Calculated properties

single nickel adatom supported on monolayer SnS2 in the 1T phase / rev-vdW-DF2 (remark: the same calculation in r2SCAN+rVV10 missed its lab check on barriers) / E_d (hopping, easiest direction): 1.428 eV
isolated Ag adatom on Cl-passivated Si(111) with one Cl per top-layer Si atom / rev-vdW-DF2 (remark: the same calculation in r2SCAN+rVV10 missed its lab check on barriers) / E_d (hopping, easiest direction): 0.114 eV
single Ni adatom on 3% biaxially tensile-strained Cu(111) / PBEsol (remark: not checked against measurements) / E_d (hopping, easiest direction): 0.058 eV
single N adatom on clean TiC(100) / rev-vdW-DF2 (remark: the same calculation in r2SCAN+rVV10 missed its lab check on barriers) / E_d (hopping, easiest direction): 0.726 eV